Computed values

Calculations on an O atom (neighbours Ga at 1.93 Å (which has 4 O), Zn at 1.96 Å (3 O), In at 2.13 Å (5 O), In at 2.48 Å (5 O); 2.03 Å from the defect) at an O vacancy (charge +2; the missing O was bonded to 2 In and 1 Zn; nearest metals In at 1.9 Å, In at 2.3 Å, Zn at 2.4 Å, Ga at 3.4 Å and Ga at 3.5 Å) in am-InGaZnO4 with LAK on r2SCAN geometries (remark: such values missed their lab check; a learned potential made the glass; includes a lasting rearrangement of the glass) yield an oxygen-17 quadrupolar coupling C_Q of -0.96 MHz and a quadrupole asymmetry parameter η of 0.08.
Calculations on an O atom (bonded to 2 In and 2 Zn; 3.76 Å from the defect) at an O vacancy holding two H (charge 0; as two H on metals; the missing O was bonded to 1 In, 1 Ga and 2 Zn; nearest metals Ga at 1.8 Å, Zn at 1.8 Å, Zn at 2.5 Å, In at 2.9 Å and Zn at 3.5 Å) in amorphous indium gallium zinc oxide with an atomic ratio of In:Ga:Zn = 1:3:6 with HSE06 on r2SCAN geometries (remark: such values missed their lab check; a learned potential made the glass; includes a lasting rearrangement of the glass) yield an oxygen-17 quadrupolar coupling C_Q of 2.36 MHz.
Calculations on an O atom (bonded to 1 In and 2 Ga; 3.89 Å from the defect) at an O vacancy holding one H (charge -1; as H on metal; the missing O was bonded to 1 In, 1 Ga and 1 Zn; nearest metals Zn at 1.8 Å, In at 2.3 Å, Ga at 2.8 Å, Zn at 3.2 Å and Ga at 3.5 Å) in amorphous indium gallium zinc oxide with an atomic ratio of In:Ga:Zn = 1:3:2 with DFT-r2SCAN (remark: such values missed their lab check; a learned potential made the glass; metals trap two of the electrons, and in HSE06 such forms are almost never as stable as charge +1; includes a lasting rearrangement of the glass) yield an oxygen-17 quadrupolar coupling C_Q of 5.75 MHz and a quadrupole asymmetry parameter η of 0.34.
Calculations on an O atom (bonded to 2 Ga and 1 Zn; 3.32 Å from the defect) at interstitial H (charge +1; as a hydroxyl; nearest metals Ga at 2.5 Å, Zn at 2.5 Å, In at 3.0 Å, Ga at 3.4 Å and In at 3.4 Å) in amorphous indium gallium zinc oxide with an atomic ratio of In:Ga:Zn = 1:4:1 with DFT-r2SCAN (remark: such values missed their lab check; a learned potential made the glass) yield an oxygen-17 quadrupolar coupling C_Q of 6.51 MHz and a quadrupole asymmetry parameter η of 0.65.
With LAK on r2SCAN geometries, we obtain for an O atom (bonded to 3 In at 2.08 to 2.15 Å) in amorphous indium gallium zinc oxide with an atomic ratio of In:Ga:Zn = 4:2:3 (defect-free quenched configuration #1) (remark: such values missed their lab check; a learned potential made the glass) an oxygen-17 quadrupolar coupling C_Q of 5.72 MHz.
With HSE06 on r2SCAN geometries, we obtain for an O atom (bonded to 2 In and 2 Zn; 3.14 Å from the defect) at an O vacancy holding two H (charge 0; as two H on metals; the missing O was bonded to 2 In, 1 Ga and 1 Zn; nearest metals Ga at 2.2 Å, Zn at 2.2 Å, In at 2.2 Å, In at 2.3 Å and In at 3.6 Å) in amorphous indium gallium zinc oxide with an atomic ratio of In:Ga:Zn = 10:1:1 (remark: such values missed their lab check; a learned potential made the glass) an oxygen-17 quadrupolar coupling C_Q of 3.04 MHz.
Calculations on an O atom (bonded to 4 Zn; 3.06 Å from the defect) at an O vacancy holding one H (charge +1; as H on metal; the missing O was bonded to 4 Zn; nearest metals Zn at 1.7 Å, Zn at 2.1 Å, Zn at 2.8 Å, Zn at 3.2 Å and Zn at 3.6 Å) in amorphous gallium zinc oxide with an atomic Ga:Zn ratio of 1:5 with DFT-r2SCAN (remark: such values missed their lab check; a learned potential made the glass; includes a lasting rearrangement of the glass) yield an oxygen-17 quadrupolar coupling C_Q of -2.97 MHz and a quadrupole asymmetry parameter η of 0.27.
With DFT-r2SCAN, we obtain for an O atom (bonded to 3 Ga; to 4 Ga without the defect; 3.32 Å from the defect) at interstitial H (charge +1; as a hydroxyl; nearest metals Ga at 2.5 Å, Ga at 2.6 Å, Ga at 2.9 Å, Ga at 3.0 Å and Ga at 3.3 Å) in am-Ga2O3 (remark: such values missed their lab check; a learned potential made the glass) an oxygen-17 quadrupolar coupling C_Q of 2.80 MHz and a quadrupole asymmetry parameter η of 0.86.
Calculations on an O atom (neighbours Ga at 1.90 Å (which has 4 O), Zn at 1.96 Å (3 O), Zn at 2.08 Å (4 O), In at 2.26 Å (5 O); 2.98 Å from the defect) at an O vacancy (charge +2; the missing O was bonded to 1 In and 2 Zn; nearest metals Zn at 2.2 Å, In at 2.6 Å, Zn at 2.9 Å, Zn at 3.2 Å and In at 3.2 Å) in amorphous In-Ga-Zn oxide (In:Ga:Zn = 3:1:2) with LAK on r2SCAN geometries (remark: such values missed their lab check; a learned potential made the glass) yield an oxygen-17 quadrupolar coupling C_Q of 2.41 MHz and a quadrupole asymmetry parameter η of 0.59.
With HSE06 on r2SCAN geometries, we obtain for an O atom (bonded to 3 In and 1 Zn; 3.83 Å from the defect) at interstitial H (charge +1; as a hydroxyl; nearest metals Ga at 2.4 Å, In at 2.5 Å, Zn at 2.6 Å, In at 2.6 Å and Zn at 3.0 Å) in amorphous indium gallium zinc oxide with an atomic ratio of In:Ga:Zn = 2:1:1 (remark: such values missed their lab check; a learned potential made the glass) an oxygen-17 quadrupolar coupling C_Q of -2.45 MHz.
With HSE06 on r2SCAN geometries, we obtain for an O atom (bonded to 1 In and 2 Zn; 3.45 Å from the defect) at an O vacancy holding one H (charge +1; as H on metal; the missing O was bonded to 1 Ga and 2 Zn; nearest metals Ga at 1.8 Å, Zn at 2.0 Å, Zn at 2.3 Å, Zn at 2.9 Å and Zn at 3.2 Å) in amorphous indium gallium zinc oxide with an atomic ratio of In:Ga:Zn = 5:1:3 (remark: such values missed their lab check; a learned potential made the glass) an oxygen-17 quadrupolar coupling C_Q of -2.10 MHz.